Relaxed structures from a DFT study of the gas-phase ligand exchange Co(tmeda)Cl2 + Al(CH3)3 → Co(tmeda)(CH3)Cl + Al(CH3)2Cl; tmeda: tetramethylethylenediamine

They can include metastable forms and fragments. Learned potentials proposed many of the starting structures.

A free molecule (7 C, 1 Cl, 1 Co, 19 H and 2 N atoms, quartet), relaxed in ωB97X-D3(BJ):
30
pbc="F F F"
Co 0.891 1.008 0.059
C 1.135 1.976 -1.678
H 0.873 3.047 -1.59
H 2.183 1.934 -2.029
H 0.511 1.563 -2.495
C -2.036 1.594 -0.252
H -3.112 1.406 -0.076
H -1.809 2.638 0.002
H -1.807 1.447 -1.316
N -1.196 0.707 0.563
C -1.429 0.967 1.992
H -2.491 0.798 2.252
H -0.787 0.323 2.605
H -1.149 2.003 2.222
C -1.436 -0.71 0.23
H -1.639 -0.775 -0.848
H -2.335 -1.091 0.75
C -0.23 -1.575 0.582
H -0.453 -2.638 0.367
H -0.018 -1.494 1.658
N 0.981 -1.135 -0.135
C 2.189 -1.688 0.494
H 2.249 -1.34 1.533
H 2.186 -2.794 0.457
H 3.074 -1.313 -0.038
C 0.942 -1.499 -1.557
H 0.901 -2.597 -1.687
H 1.841 -1.107 -2.051
H 0.074 -1.045 -2.051
Cl 1.899 1.387 2.036

The products' complex (1 Al, 9 C, 2 Cl, 1 Co, 25 H and 2 N atoms, quartet), relaxed in ωB97X-D3(BJ):
40
pbc="F F F"
Co 0.478 0.23 -0.053
C -2.137 0.011 1.442
H -2.968 0.448 2.025
H -2.533 -0.428 0.518
H -1.659 -0.791 2.017
N -1.131 1.042 1.127
C -0.608 1.624 2.375
H -0.197 0.823 3
H 0.203 2.329 2.14
H -1.406 2.153 2.928
C -1.715 2.1 0.277
H -1.102 3.004 0.394
H -2.733 2.357 0.621
C -1.752 1.687 -1.188
H -2.228 2.484 -1.792
H -2.363 0.78 -1.305
N -0.402 1.378 -1.69
C -0.474 0.657 -2.969
H -1.08 -0.249 -2.852
H 0.538 0.355 -3.272
H -0.914 1.294 -3.759
C 0.407 2.593 -1.866
H 0.535 3.119 -0.912
H -0.061 3.277 -2.599
H 1.407 2.31 -2.218
Cl -0.255 -1.897 -0.82
Cl 0.912 -1.505 2.331
Al 1.014 -3.03 0.743
C 2.809 -3.104 -0.021
H 3.166 -2.097 -0.294
H 2.844 -3.73 -0.93
H 3.535 -3.525 0.696
C 2.364 0.841 0.161
H 2.89 0.315 0.972
H 2.416 1.926 0.38
H 2.935 0.678 -0.773
C -0.024 -4.617 1.215
H 0.456 -5.183 2.033
H -1.04 -4.353 1.554
H -0.128 -5.306 0.359

The reactants' complex (1 Al, 9 C, 2 Cl, 1 Co, 25 H and 2 N atoms, quartet), relaxed in ωB97X-D3(BJ):
40
pbc="F F F"
Co -0.349 -0.903 -0.508
C 2.003 -1.449 1.24
H 1.357 -1.343 2.119
H 1.884 -2.468 0.849
H 3.055 -1.276 1.532
N 1.583 -0.475 0.213
C 1.646 0.893 0.765
H 2.676 1.131 1.086
H 0.966 0.969 1.621
H 1.318 1.625 0.017
C 2.429 -0.603 -0.995
H 3.4 -0.1 -0.842
H 2.637 -1.672 -1.144
C 1.733 -0.033 -2.224
H 2.397 -0.11 -3.105
H 1.515 1.033 -2.071
N 0.447 -0.719 -2.475
C 0.653 -2.058 -3.058
H 1.162 -1.979 -4.036
H -0.32 -2.549 -3.183
H 1.244 -2.688 -2.383
C -0.398 0.08 -3.379
H -1.37 -0.419 -3.499
H 0.078 0.185 -4.371
H -0.573 1.072 -2.946
Cl -0.873 -3.012 -0.194
Cl -1.647 0.956 -0.357
Al -2.119 1.192 2.004
C -1.313 2.964 2.346
H -1.466 3.265 3.399
H -0.225 3.006 2.162
H -1.778 3.748 1.722
C -1.172 -0.365 2.797
H -1.07 -1.246 2.139
H -1.778 -0.718 3.651
H -0.177 -0.124 3.211
C -4.081 1.068 1.974
H -4.507 1.188 2.987
H -4.54 1.846 1.34
H -4.426 0.09 1.595
